Calculations on SrHgIn2Ge (space group I4mm) with PET-MAD-S 1.6 (machine-learned potential) yield a c44 of 11.43 GPa, a Hill-averaged Poisson ratio of 0.376, a v_L (polycrystal) of 2.874 km/s, a transverse acoustic velocity v_T in polycrystalline form of 1.282 km/s and a θ_D from the mean sound velocity of 144.9 K. Calculations on calcite-type GaBO3 (space group R-3c) with PET-OMAD-S (machine-learned potential) yield a c44 of 74.80 GPa, a maximum phonon frequency at Γ (simulation cell) of 1224 1/cm, a Hill-averaged Poisson ratio of 0.275, a v_L (polycrystal) of 8.243 km/s, a transverse acoustic velocity v_T in polycrystalline form of 4.593 km/s and a θ_D from the mean sound velocity of 742.8 K. Calculations on BaZrP2 (space group R-3m) with PET-OMat-S (machine-learned potential) yield a c44 of 56.82 GPa, a Hill-averaged Poisson ratio of 0.248, a v_L (polycrystal) of 5.205 km/s, a transverse acoustic velocity v_T in polycrystalline form of 3.015 km/s and a θ_D from the mean sound velocity of 340.2 K. With MACE-MPA-0 (machine-learned potential), we obtain for MoAl5 (space group P-62m) a c44 of 37.42 GPa, a Hill-averaged Poisson ratio of 0.313, a v_L (polycrystal) of 6.944 km/s, a transverse acoustic velocity v_T in polycrystalline form of 3.623 km/s and a θ_D from the mean sound velocity of 485.8 K. With MACE-MPA-0 (machine-learned potential), we obtain for Cd2Hg3SSe4 (space group R3m) a c44 of 10.99 GPa, a Hill-averaged Poisson ratio of 0.358, a v_L (polycrystal) of 2.963 km/s, a transverse acoustic velocity v_T in polycrystalline form of 1.394 km/s and a θ_D from the mean sound velocity of 150.4 K. With PET-MAD-S 1.6 (machine-learned potential), we obtain for BaMg2Au2 (space group I4/mmm) a c44 of 23.57 GPa, a Hill-averaged Poisson ratio of 0.335, a v_L (polycrystal) of 3.088 km/s, a transverse acoustic velocity v_T in polycrystalline form of 1.537 km/s and a θ_D from the mean sound velocity of 175.1 K. Calculations on ordered In0.5Al0.5Ag3 (space group P4/mmm) with PET-MAD-S 1.6 (machine-learned potential) yield a c44 of 36.47 GPa, a Hill-averaged Poisson ratio of 0.391, a v_L (polycrystal) of 3.353 km/s, a transverse acoustic velocity v_T in polycrystalline form of 1.417 km/s and a θ_D from the mean sound velocity of 183.3 K. Calculations on Rh2NiInB (space group P4/mmm) with PBEsol yield a c44 of 66.02 GPa, a ħω_p (directional average) of 1.667 eV, an ab-plane unscreened plasma frequency of 1.762 eV, an intraband plasma energy for polarisation parallel to the c axis of 1.458 eV, a product of resistivity and electron mean free path, averaged over directions of 65.94 10⁻¹⁶ Ω m² and an in-plane ρ_0 × λ (⊥ c) of 59.11 10⁻¹⁶ Ω m².